DFT-r2SCAN run on Ru5Ge (P2/m) finished: unit cell dimension a = 3.778 Å, b-axis length = 3.787 Å, density = 11.57 g cm⁻³, average nearest-neighbor distance ⟨dNN⟩ = 2.607 Å, mean separation ⟨d⟩ between germanium and its 12 closest neighbors = 2.730 Å
r2SCAN+D3(BJ) run on Hf2SSe3 (P3m1) finished: unit cell dimension a = 3.717 Å, c-axis lattice parameter = 12.22 Å
DFT-r2SCAN run on MoNi6Sc (Pmm2, orthorhombic), Mn replacing Mo (Mn_Mo), sublattice concentration 1/4 finished: unit cell dimension a = 4.114 Å, b-axis length = 5.120 Å, c-axis lattice parameter = 4.535 Å, mean dopant–neighbour distance over the 12 closest atoms = 2.563 Å, per-atom volume change ΔV/V0 = -0.197 %
DFT-r2SCAN run on MnFeSi2 (P4/mmm) finished: unit cell dimension a = 3.886 Å, c-axis lattice parameter = 2.737 Å
DFT-HSE06 run on Cd4GaP7 (P1, triclinic), mid pair finished: unit cell dimension a = 7.559 Å, b-axis length = 7.562 Å, c-axis lattice parameter = 10.11 Å, closest separation of the Ga atom pair = 3.398 Å
DFT-r2SCAN run on FeNb8 (Fmmm, orthorhombic) finished: unit cell dimension a = 4.576 Å, b-axis length = 9.791 Å, c-axis lattice parameter = 13.73 Å, density = 8.626 g cm⁻³, average nearest-neighbor distance ⟨dNN⟩ = 2.740 Å, closest atom–atom distance = 2.738 Å
DFT-r2SCAN run on InO3Y (P63cm, hexagonal), Sr replacing Y (Sr_Y) (site 2 of 2), sublattice concentration 1/6 finished: unit cell dimension a = 6.351 Å, c-axis lattice parameter = 12.31 Å, mean dopant–neighbour distance over the 7 closest atoms = 2.546 Å, per-atom volume change ΔV/V0 = 2.037 %
DFT-r2SCAN run on AlIn2N7Sc4 (C2/m, monoclinic) finished: unit cell dimension a = 13.87 Å, b-axis length = 3.169 Å, c-axis lattice parameter = 7.767 Å
DFT-r2SCAN run on Ag3GaMg4 (P4/mmm, tetragonal), In replacing Mg (In_Mg) (8-fold site), sublattice concentration 1/16 finished: unit cell dimension a = 3.323 Å, c-axis lattice parameter = 13.22 Å, mean dopant–neighbour distance over the 8 closest atoms = 2.932 Å, per-atom volume change ΔV/V0 = 0.461 %
DFT-r2SCAN run on BeBr3Cs (Cmc21, orthorhombic), Se replacing Br (Se_Br) (next to 2 Be), sublattice concentration 1/18 finished: unit cell dimension a = 7.571 Å, b-axis length = 14.26 Å, c-axis lattice parameter = 6.283 Å, mean dopant–neighbour distance over the 2 closest atoms = 2.216 Å, per-atom volume change ΔV/V0 = 0.514 %
DFT-r2SCAN run on CaO5V2 (P21/m, monoclinic), Hf replacing Ca (Hf_Ca), sublattice concentration 1/4 finished: unit cell dimension a = 4.841 Å, b-axis length = 3.541 Å, c-axis lattice parameter = 11.33 Å, mean dopant–neighbour distance over the 8 closest atoms = 2.242 Å, per-atom volume change ΔV/V0 = -2.499 %
DFT-HSE06 run on GaO2PS2 (P1, triclinic), As replacing P (As_P), sublattice concentration 1/6 finished: unit cell dimension a = 5.177 Å, b-axis length = 5.423 Å, c-axis lattice parameter = 5.475 Å, mean dopant–neighbour distance over the 2 closest atoms = 1.694 Å, per-atom volume change ΔV/V0 = 1.101 %